Computed values

Within HSE06, with r2SCAN's spin-orbit correction, HfTe2O8 (space group P21, No. 4) (wavelength: 266, thickness: 1200, diameter: 40, bias: 3, gap: HSE06, bands: semilocal) is found to have a calculated bandgap of the photodiode absorber of 3.06 eV.